Calculated properties

acac adsorbed on Si-terminated IrSi(011) (axes b < a < c), acac: acetylacetonate by rev-vdW-DF2 => d_min(C–Ir), adsorbate C to surface Ir 2.18 Å, d_min(O–Si), adsorbate O to surface Si 1.69 Å, maximum C-C bond length within the adsorbate 1.52 Å, longest C-O bond length in the adsorbate 1.46 Å
CHCHCHCCHCO adsorbed on the Ir(111) surface by rev-vdW-DF2 => d_min(C–Ir), adsorbate C to surface Ir 2.02 Å, d_min(O–Ir), adsorbate O to surface Ir 2.17 Å, maximum C-C bond length within the adsorbate 1.50 Å, d(C–O) in the adsorbate 1.30 Å
CO adsorbed on Al/Ir-terminated IrAl(110) by rev-vdW-DF2 => d_min(C–Ir), adsorbate C to surface Ir 1.86 Å, d(C–O) in the adsorbate 1.16 Å